Q: What does rev-vdW-DF2 give for the reaction HCl* → Cl* + H* on Si-terminated CoSi2(111) precovered with 2.0 Co(Cp) per nm² (1.49 nm² cell) (remark: the barrier may be too low, as DFT didn't follow the whole path)?
A: The TS Cl···H distance (bond cleavage) is 1.66 Å, the magnitude of the TS imaginary frequency with the slab atoms held fixed is 495 cm-1, the transition-state net Bader charge of the adsorbate is -0.47 e and the zero-point energy contribution to the forward activation barrier is -0.09 eV.